Computed values

According to r2SCAN+rVV10 on rescaled r2SCAN geometries, Cl bound to the Pt vacancy in platinum dialuminide (PtAl2) (Fm-3m, no. 225) (remark: not checked against measurements; a lower, broken-up form of the interstitial isn't counted) has a log10 of the vacancies per host atom needed to trap half of the Cl (100 °C) of -54.7, a log10 of the vacancies per host atom needed to trap half of the Cl (400 °C) of -30.1 and a log10 of the vacancies per host atom needed to trap half of the Cl (800 °C) of -18.6. At the rev-vdW-DF2 level, Ta(CH3CH(CH2)CH3)Br4* → TaBr4* + CH3CH(CH2)CH3* on the Al-terminated Al3Ta(110) surface (remark: the barrier may be too low, as DFT didn't follow the whole path) shows a Ta-C distance in the transition state (breaking bond) of 3.23 Å, a magnitude of the transition state's imaginary frequency (rigid slab) of 37 cm-1, a net Bader charge on the adsorbate in the transition state of -2.32 e and a zero-point correction to the forward barrier of -0.04 eV.